Computed values

Calculations on Mg3PdNi8 (space group P-4m2) with EAM (force field) yield a K_0 of 133 GPa.
With DFT (r2SCAN), we obtain for AgMnNiF₆ (space group P4₂nm, #102) a maximum local spin moment of 4.160 μ_B.
Calculations on CsAgO (space group I4/mmm, #139) ((001) in-plane biaxial strain of +2%, no out-of-plane cell relaxation) with DFT-PBE yield a strain energy per atom of 3.343 meV/atom and a direction-averaged in-plane stress σ_ip (positive for tension) of 0.893 GPa.
With revPBE, we obtain for B32 lithium aluminide ((001) in-plane biaxial strain of +1.5%, no out-of-plane cell relaxation) a DOS near E_F (about ±0.2 eV) of 0.189 states/eV per atom, an average Fermi velocity of 5.617 10⁵ m/s, a strain energy per atom of 2.865 meV/atom and a direction-averaged in-plane stress σ_ip (positive for tension) of 1.537 GPa.
Calculations on VMo2GeSi5 (space group I4mm) with DFT-PBE yield an enthalpy of formation of -0.41 eV atom⁻¹.
With DFT-PBE, we obtain for BaNiOSe (space group Cmcm, #63) (+0.5% [100] uniaxial strain) a longest Se–neighbour distance in the first coordination sphere of 2.356 angstrom and a mean lateral strain ε_lat of -0.166 %.
With DFT-PBEsol, we obtain for Mg₅CdO₆ (space group Cm, #8) an a-axis length of 10.60 angstrom, a unit-cell edge length b of 3.545 angstrom, a lattice parameter c of 7.547 angstrom, a theoretical density of 3.866 g/cc, an average nearest-neighbour interatomic distance of 2.034 angstrom and an angle between the a and c axes of the conventional cell of 90.84 deg.
With DFT-PBEsol, we obtain for rhombohedral LAO (space group R-3c, #167) (+2.25% strain along the [11-20] axis, no transverse cell relaxation) a strain energy per atom of 5.708 meV/atom and a uniaxial stress (+ tensile, − compressive) of 7.611 GPa.